DFT results

amorphous Si3N4 with 4.3 NH2 and 4.3 NH per nm², etch step (*N)2Si(OH)2 + H2O(g) + H2O(g) → (*N)Si(OH)3 + *NH + H2O(g) (H2O breaking the Si-N back bond, with a second H2O as the proton's relay; once the site has reacted with 1 H2O), at the Si that starts bonded to O at 1.63, O at 1.66, N at 1.75 and N at 1.79 Å, whose 1.75 Å bond breaks, 1.16 nm² cell by HSE06-D3(BJ)//r2SCAN+rVV10 (remark: one patch of a glass that a learned potential made; one site of one small amorphous model; the surface is metastable, as it has a lower form) → calculated electronic band gap of the thin slab prior to the step, with surface states included 4.63 eV, E_HOMO (slab, before reaction, vs. vacuum) -5.60 eV, vacuum-referenced lowest unoccupied eigenvalue of the slab prior to the step -0.97 eV
zinc-blende gallium monoarsenide (space group F-43m), vacancy–silicon defect pair (Vac_As–Si_Ga), charge 0, Cs symmetry, local vibrational mode: the highest of 3 by PBEsol at r2SCAN's lattice → harmonic vibrational frequency (64-site supercell, single k-point) 303 cm^-1
4H-carborundum, hydrogen–titanium defect pair (Hᵢ–Ti_Si), 4H polytype, charge 0, spin 1/2, on the quasi-cubic site of Si, about Cs symmetry, nucleus: Ti with 1 H at 1.78 Å and 5 C at 1.98 to 2.55 Å, part of the defect and with the most spin by PBEsol on HSE06 geometries (remark: transition-metal guests' couplings missed their lab check; this charge is never the stable one; much of the isotropic part may be the PAW potential's error; the orbital term is left out, and may be large) → ⁴⁷Ti isotropic hyperfine coupling constant 25.5 MHz
wurtzite GaN (space group P63mc), Fe on Ga's site next to O on N's site, in its lowest form at each charge by r2SCAN meta-GGA (remark: not checked against measurements) → lowest eigenvalue of the elastic dipole tensor in charge state 0 (positive for lattice expansion) 2.0 eV, P_2 (q = 0), elastic dipole tensor eigenvalue with P_1 ≤ P_2 ≤ P_3 (positive for expansion) 3.4 eV, largest principal value of the elastic dipole tensor in charge state 0 (positive for lattice expansion) 3.7 eV
H₃PO₄ attack on a MoO₂(OH)-OMoO₂OH cluster representing MoO₃ with Mo–O bond rupture in aqueous medium, no further explicit waters, etchant at 1 mol/L, an alternative to the lowest path found, a path on which the metal first binds the new group by r2SCAN-D4/SMD//B3LYP-D4 (remark: this method missed its lab check; the metal has fewer neighbors than in many solids, so may react far more easily than its film; the metal may hold too few waters; ωB97M-V's barriers on metals are below measured ones; forms with a further bridge, which can be much lower, were left out) → free energy of activation ΔG_act (25 °C, max. rise from reactants or any prior minimum) 35.4 kJ mol⁻¹
amorphous In-Ga-Zn oxide (In:Ga:Zn = 2:1:3), O atom (of a hydroxyl; neighbours Zn at 1.99 Å (which has 4 O), Zn at 2.02 Å (4 O), Zn at 2.02 Å (3 O); H at 1.001 Å; 1.0 Å from the defect) at interstitial H (charge -1; as a hydroxyl; nearest metals Zn at 2.1 Å, Zn at 2.3 Å, Zn at 2.4 Å, In at 2.5 Å and In at 2.7 Å) by r2SCAN ΔSCF (remark: a learned potential made the glass; the structure isn't a minimum in HSE06; metals trap two of the electrons, and in HSE06 such forms are almost never as stable as charge +1; includes a lasting rearrangement of the glass; without the cell's charged background, about 0.2 eV higher per unit of positive charge) → O 1s BE shift vs. mean O BE of the defect-free film 1.06 eV
bare alpha-Al₂O₃ (0001), intact adsorbed NbCl5, coverage = 0.73/nm2 by r2SCAN on r2SCAN+rVV10 geometries (remark: at best metastable, as a reacted form is lower) → vacuum level (VL) shift due to the adsorbate, referenced to the adsorbate-free surface 0.82 eV
RuF₃ adsorbed on the Al/Ru-terminated RuAl(110) surface by rev-vdW-DF2 (remark: this method missed its lab check) → E_ad (negative = bound) -5.39 eV, formation energy, ΔE_form, using solid Ru, HF gas and H₂ gas as references -0.95 eV
reaction SiCl* → Cl* + Si* on Si-terminated NiSi2(111) precovered with 15.6 Si per nm², 1.15 nm² of surface per periodic cell by harmonic transition-state theory on RPBE//rev-vdW-DF2 (remark: the surface itself rearranges; the barrier may be too high, as the path starts above the reactants' lowest state) → log10 k_fwd (s⁻¹) at 200 °C 2.1, log10 k_fwd (s⁻¹) at 300 °C 4.0, log10 k_fwd (s⁻¹) at 400 °C 5.3, log10 of the site-normalized backward rate constant in s⁻¹ at unit coverages, 300 °C 5.9
a-In-Zn-O (cation ratio In:Zn = 1:2), Zn atom (bonded to 4 O at 1.89 to 2.12 Å), undefected host, quenched structure no. 5 by LAK on r2SCAN geometries (remark: such values missed their lab check; a learned potential made the glass) → zinc-67 quadrupolar coupling C_Q -14.5 MHz
initially bare Ge(100), with buckled dimers (p(2×2)), then modified (added O: 18.8 per nm²), recoil ejection of GeO from the surface, kick along the outward normal to the group GeO as a whole with ligands that it shared with its neighbours, which has 3 Ge-O and 1 O-Ge bonds to the surface and whose Ge lies 1.11 Å below the highest atom, 1.28 nm² cell at 0 K by PBEsol on r2SCAN geometries (remark: the same calculation in r2SCAN missed its lab check on differences between elements' cohesive energies) → unrelaxed binding energy of GeO (cost of removal as a neutral unit, all atoms fixed) 10.87 eV
the second transition state in the aqueous oxidation of the Ge-Si bond of GeH2F-SiH3 (a cluster model of SiGe) by HO2⁻, 3 further explicit waters, etchant at 1 mol/L, multistep oxidation; at this point: Si-O forms and Ge-O breaks by ωB97M-V/SMD//B3LYP-D4 (remark: the vibrations don't confirm a saddle) → WBI(Ge–Si_leaving) 0.96, intrinsic atomic orbital (IAO) charge on the Ge center 0.68 e, leaving-silicon IAO charge 0.44 e
acetylacetone (enol) adsorbed on hydroxylated tetragonal SrTiO3(001), SrO-ended, with 3.3 OH that bridge two Sr and 3.3 lattice OH per nm², intact molecule, surface coverage 0.83 nm^-2 by r2SCAN+rVV10 (remark: the real surface's reconstruction is left out; the surface is metastable, as it has a lower form; at best metastable, as a reacted form is lower in r2SCAN+rVV10; a bond of the surface opens) → net QTAIM charge of the adsorbate -0.34 e, adsorbate-induced shift of the vacuum level 1.14 eV
scandium trialuminide (Al₃Sc) (space group Pm-3m), P randomly substituted for Al, concentration 8% on the aluminum sublattice, 5.8 per 100 sites overall by DFT (PBEsol) → typical nearest-neighbour P–P separation 3.48 Å, typical distance d(P–Sc) to the closest Sc atom 2.72 Å, typical distance d(P–Al) to the closest Al atom 2.76 Å, typical nearest-neighbour Sc–Sc separation 3.90 Å, typical distance d(Sc–Al) to the closest Al atom 2.83 Å, typical nearest-neighbour Al–Al separation 2.83 Å
HfB2 (space group P6/mmm), AlB2-type structure, in tension along [2-1-10], other stresses relaxed by r2SCAN meta-GGA (remark: not checked against measurements; in r2SCAN an instability sets in before the peak) → ε_eng at peak tensile stress 25 %
In-Ga-Zn oxide (amorphous, 4:2:3 metal atomic ratio), O atom (bonded to 4 In; to 3 In without the defect; 3.90 Å from the defect) at an O vacancy with one H 2.2 Å away (charge -1; as H on metal; the missing O was bonded to 2 In and 2 Ga; the metals nearest to the vacant site are In at 1.5 Å, Zn at 1.7 Å, In at 2.3 Å, Ga at 2.8 Å and Ga at 3.7 Å) by r2SCAN meta-GGA (remark: such values missed their lab check; a learned potential made the glass; metals trap two of the electrons, and in HSE06 such forms are almost never as stable as charge +1; the sign means little, as η is near 1) → nuclear quadrupole coupling constant C_Q of ¹⁷O -2.61 MHz, EFG asymmetry parameter η 0.98
reaction SiH4* + Cl* → SiH3* + HCl* on Ni-terminated δ-Ni2Si(100) (axes b < a < c) precovered with 5.7 Cl per nm², 1.05 nm² of surface per periodic cell by r2SCAN+rVV10//rev-vdW-DF2 (remark: the same calculation in rev-vdW-DF2 missed its lab check on clean surfaces' barriers; an adsorbed state may be short-lived; the barrier may be too high, as the path starts above the reactants' lowest state) → reverse activation energy relative to the separately adsorbed products 1.44 eV
α-cristobalite SiO2(101) with 4.9 single silanols per nm², In atom (bonded to 2 C and O, and to O of the surface) of intact adsorbed InMe2(OiPr), coverage 0.61 per nm² by PBEsol ΔSCF on r2SCAN+rVV10 geometries (remark: its lab check passed, but had no case like this; its calibration, in a metal, may not carry over; at best metastable, as a reacted form is lower) → binding energy E_b of the indium 3d5/2 level with respect to the vacuum level of the surface without adsorbates (calibrated to one measured line) 450.54 eV
monoclinic hafnium(IV) oxide, oxygen–zirconium defect pair (Oᵢ–Zr_Hf), charge -1, spin 1/2, about C1 symmetry, nucleus: Zr with 8 O at 2.06 to 2.38 Å, part of the defect, 2.35 Å from the atom with the most spin by r2SCAN on HSE06 geometries (remark: this charge is never the stable one; the isotropic part is numerically unsure by about 3 MHz; the isotropic part lacks core polarization; in a test radical the isotropic part was over 25% off the all-electron value) → ⁹¹Zr Fermi contact term A_iso 4.51 MHz
Si(110):F (1 F per top Si), etch step (*Si)(*SiF)2SiF + Cl2(g) → (*Si)(*SiF)SiClF + *SiClF (Cl2 breaking the Si-Si chain bond), computational cell spanning 1.25 nm² in the surface plane by r2SCAN+rVV10 (remark: its k-points omit Γ, so the gap may be too wide) → E_HOMO (slab, before reaction, vs. vacuum) -7.01 eV, vacuum-referenced lowest unoccupied eigenvalue of the slab prior to the step -5.02 eV, vacuum-aligned highest occupied level of the product slab, free of gaseous products -6.95 eV, vacuum-referenced energy of the slab's lowest unoccupied state after reaction and desorption of any volatile product -4.96 eV
a shorted capacitor of polar (Pca21) Hf0.5Zr0.5O2 (001) on Ti-ended TiN(111) and under Au(111), 8 cation planes thick, ordered alloy, rock-salt TiN and fcc Au strained to fit the film, abrupt single-domain model, polarization counted from cubic fluorite, at the bottom electrode by RPBE on r2SCAN+rVV10 geometries (remark: the same calculation in r2SCAN+rVV10 missed its lab check; an electrode reconstructed; includes any change in the interface's bonding) → electron barrier with polarization pointing away from the electrode minus that with it pointing toward the electrode 0.83 eV
transfer of one chlorine atom from NiCl₂* to the surface, leaving NiCl*, on NiAl(110) (Al/Ni-terminated, 7.5 preadsorbed CH₃/nm²), 0.94 nm² of surface per periodic cell by optB88-vdW//rev-vdW-DF2 (remark: the same calculation in rev-vdW-DF2 missed its lab check on clean surfaces' barriers; the layer rearranges into a higher form than its reference, and a lower one may exist; the layer has a lower arrangement that the search missed; the saddle has no imaginary mode on a rigid slab; the barrier may be too low, as DFT didn't follow the whole path) → activation barrier relative to the adsorbed reactant 0.61 eV
cobalt monoaluminide (CoAl) (space group Pm-3m), under [100] uniaxial tensile stress by RPBE → true axial stress σ_t under 15% tensile strain 13.6 GPa, true axial stress σ_t under 17.5% tensile strain 14.5 GPa, true axial stress σ_t under 20% tensile strain 15.6 GPa, true axial stress σ_t under 22.5% tensile strain 17.0 GPa, true axial stress σ_t under 25% tensile strain 18.6 GPa
a-In-Zn-O (cation ratio In:Zn = 2:1), O atom (bonded to 3 In and 1 Zn at 1.90 to 2.25 Å), undefected host, quenched structure no. 6 by LAK on r2SCAN geometries (remark: such values missed their lab check; a learned potential made the glass) → nuclear quadrupole coupling constant C_Q of ¹⁷O 1.47 MHz